Formula & Case & Method & Remark & Lower limit of log10 of the uptake rate on Mo(110) over that on fluorinated Si3N4 (250 °C) & Lower limit of log10 of the uptake rate on Mo(110) over that on fluorinated Si3N4 (400 °C) & Lower limit of log10 of the uptake rate on Mo(110) over that on fluorinated Si3N4 (550 °C) & Upper limit of log10 of the uptake rate on Mo(110) over that on fluorinated Si3N4 (250 °C) & Upper limit of log10 of the uptake rate on Mo(110) over that on fluorinated Si3N4 (400 °C) & Upper limit of log10 of the uptake rate on Mo(110) over that on fluorinated Si3N4 (550 °C) \\
\hline
bare Mo(110) versus amorphous Si3N4 with 4.3 F and 4.3 NH per nm² & initial uptake of MoCl5 after the inhibitor (dimethylamino)trimethylsilane (100 Pa; a layer with a one-molecule gap in each cell wherever it stays), precursor at 10 Pa & transition-state theory on r2SCAN+rVV10 (no better than guessing on published processes) & this method missed its lab check on sticking probabilities; first steps on ideal surfaces, not a film's selectivity; one patch of a glass that a learned potential made; the limits are for a further step that takes 1 s or no time; the slab has a lower form; this approach missed its lab check on selectivity; uptake on Mo(110) may be too high & 0.5 & 1.3 & 1.8 & 3.7 & 3.8 & 3.9 \\